## Ge₃Se₄(100) surface (C2/m, No. 12)
r2SCAN results
surface energy: 0.11 J/m²

## Sr₇ZnIr₁₆O₄₈(001) surface (Cm, No. 8)
r2SCAN results
remark: may be polar
surface energy: 0.75 J/m²